diamond (C), palladium at a substitutional site, charge -1, 3 unpaired electrons, no free-carrier scattering; r2SCAN + T-matrix and Boltzmann transport (remark: this method missed its lab check on dopants that give free carriers; leaves out scattering by the defect's spin or reorientation; rough, as it's largely extrapolated to long waves); phonon heat conductivity for 1 × 10²¹ defects per cubic centimeter at room temperature 120 W m⁻¹ K⁻¹
isolated neutral H–Mg atom pair, lowest electronic state found, head-on collision, by centre-of-mass energy; scalar-relativistic PBE0 (remark: not checked against measurements); r_min(E = 1000 eV) 0.0998 Å